First-principles data

We ran DFT-HSE06 on oxygen vacancy near the HfO2/GaN(0001) interface (interface 1, GaN (0001) (Ga face)/amorphous HfO2, d = 0.8 Å into the HfO2, site bonded to 1 Ga + 2 Hf atoms) (remark: one site in one model; one charge is only metastable; includes a wider rearrangement of the stack; not converged with the cell's size; this method missed its lab check) and found that its E(0/-2) − EV, with EV of amorphous HfO2 is 5.32 eV and its energy from the 0/-2 transition level up to the amorphous HfO2 CBM is 0.23 eV.
We ran TASK on interstitial O near the interface of amorphous HfO2 on amorphous Al2O3 (1.8 Å into the amorphous HfO2 from interface 1, bonded to 2 Al + 1 O at charge +2, bonded to 4 Al at charge -2) (remark: one site in one model; a metastable level in HSE06; the glass itself may hold the carrier; the defect moves or rebonds away from this site; not converged with the cell's size; its depth differs with its charge; the same calculation in HSE06 missed its lab check) and found that its E(0/-1) − EV, with EV of amorphous HfO2 is 0.48 eV.